Simulation summary

Q: What does r²SCAN+rVV10//rev-vdW-DF2 give for SiH3 adsorbed on Mo(111) (1.2 nm² surface supercell) (remark: lies above a mixture of thinner and denser layers in rev-vdW-DF2)?
A: The mean formation energy per adsorbate (1.7 per nm², against SiH4(g) and H2(g)) is -3.08 eV, the mean formation energy per adsorbate (2.5 per nm², against SiH4(g) and H2(g)) is -3.17 eV, the mean formation energy per adsorbate (3.3 per nm², against SiH4(g) and H2(g)) is -3.24 eV and the mean formation energy per adsorbate (4.2 per nm², against SiH4(g) and H2(g)) is -3.26 eV.